{"compound": "reaction [Fe(C2H5O7P2)(H2O)4]⁻(aq) ⇌ [Fe(C2H4O7P2)(H2O)4]²⁻(aq) + H⁺(aq)", "system": "ligand, in any protonation state: 1-hydroxyethane-1,1-diphosphonate", "method": "LC-ωPBE-D3(BJ)/SMD//B3LYP-D4 with no outer waters and a literature proton hydration energy", "remark": "the same calculation in ωB97M-V/SMD missed its lab check; the method's mean absolute error on like measurements is 4.1 log units", "pK_a at 25 °C": 11.5}
{"compound": "zinc oxide", "system": "H_i-Cu_Zn, net spin 1 μB at charge +1 and 0 μB at charge 0", "method": "DD-r2SCAN", "(+/0) defect level above the top of the valence band [eV]": 2.31, "(+/0) defect level below the bottom of the conduction band [eV]": 1.04}
{"compound": "Hf(CH3O)(OH)3 + H2O → Hf(OH)4 + CH3OH TS (protolysis, gas phase)", "system": "singlet path", "method": "ωB97X-D3(BJ)", "magnitude of ν_imag [cm⁻¹]": 797, "Hirshfeld partial charge summed over the first reactant's atoms [e]": 0.03}
{"compound": "clean TiN(100) slab", "system": "surface N atom (bonded to 5 Ti, and to Si of the adsorbate; 0.1 Å above the adsorbate-free surface's top heavy atom) beside the adsorbed product of the step SiCl3* → SiCl2* + Cl* (earlier: Si2Cl6 dissociates at its bond to SiCl3; SiCl3 = trichlorosilyl), coverage 0.86 per nm²", "method": "PBEsol ΔSCF on r2SCAN+rVV10 geometries", "remark": "its lab check passed, but had no case like this; the program warned about the relaxation's electronic state; the product may have lower forms", "EB(N 1s) (EF = 0, calibrated to one experimental line) [eV]": 397.49, "nitrogen 1s core-electron binding energy shift (ΔCEBE) from the same level in the substrate [eV]": 0.05}
{"compound": "amorphous Ga-Zn-O with Ga:Zn = 1:5", "system": "Zn atom (bonded to 3 O; to 4 O without the defect; 2.47 Å from the defect) at an O vacancy (charge 0; the missing O was bonded to 4 Zn; nearest metals Zn at 1.5 Å, Zn at 1.8 Å, Zn at 1.9 Å, Zn at 2.5 Å and Zn at 3.3 Å)", "method": "HSE06 on r2SCAN geometries", "remark": "such values missed their lab check; a learned potential made the glass", "⁶⁷Zn quadrupole coupling constant (C_Q) [MHz]": 44.1}
{"compound": "step Mo(PF3)6* → Mo(PF3)5* + PF3* on the tetragonal polymorph of MoSi2, (110) facet, Mo/Si-terminated", "method": "rev-vdW-DF2", "remark": "this method puts whole depositions too far uphill", "reaction energy with each species adsorbed separately [eV]": -1.54}
{"compound": "(10-10) surface of GaN with one NH2 group bonded to each outermost gallium and one hydrogen atom to each outermost nitrogen", "system": "band of the antisymmetric Ga-N stretch of NH bonded to three Ga (mixed with the Ga-N stretch of NH2 bonded to Ga; 11 modes per cell), 1.0 nm² cell", "method": "rev-vdW-DF2", "remark": "less sure, as it couples to atoms that were held", "intensity-weighted band center in the harmonic approximation [cm⁻¹]": 567}
{"compound": "bare (110) facet of RuO2", "system": "etch step XeF2(g) → 2 F (each on 1 Ru) + Xe (near the surface, with no covalent bond to it) (XeF2 breaking its Xe-F bond), 1.18 nm² cell", "method": "r2SCAN+rVV10", "remark": "r2SCAN+rVV10's magnetism here may be an artefact", "zero-point energy correction to the reaction energy, from separated reactants to product [eV]": 0.05}